Within HSE12s, GaSb (gallium antimonide) (space group R-3m) (+2% strain applied along the [0001] axis) is found to have a computed lowest direct band-gap energy E_dir of 0.539 eV. In experiments on unstrained GaSb (sphalerite, F-43m), the band gap is 0.7 eV.
Within r²SCAN+D3(BJ), Bi3S3O2 (space group I4/mmm) (-1.5% strain applied along the [100] axis) is found to have a strain-induced change in total energy of 1.475 meV atom⁻¹ and a σ_uniaxial (tensile > 0) of -1.540 GPa.
geikielite (MgTiO3) (space group R-3) was studied in HISS, where its computed E_gap equals 6.10 eV. Measurements on it find a band gap of 3.7 eV (geikielite).
Within LAK, CaMgZnAl (space group F-43m) is found to have a volume per atom of 21.4 A^3/atom.